DFT results

1. Co8Al3C [P422, tetragonal]: PET-OMat-S (machine-learned potential) lowest zone-center optical phonon frequency (negative if imaginary) 51.37 1/cm
2. Rb3ClBr2 [P-3m1, trigonal], keeping the Cs3ClBr2 lattice: LDA lowest zone-center optical phonon frequency (negative if imaginary) 40.24 1/cm